First-principles data

Calculations on Rh2O3(II)-type In$_{2}$O$_{3}$ (-1.5% biaxial strain in the (100) plane, other dimensions held) with PBE (remark: doubtful) yield a hole mass (harmonic mean over directions) of 2.144 m_e and an energy relative to the unstrained cell of 7.275 meV/atom.

Calculations on LaNi$_{2}$Si$_{3}$ (lanthanum nickel silicide) (#191) with PET-OMat-S (machine-learned potential) yield a lowest optical phonon at the zone centre (negative if imaginary) of 117.1 cm⁻¹.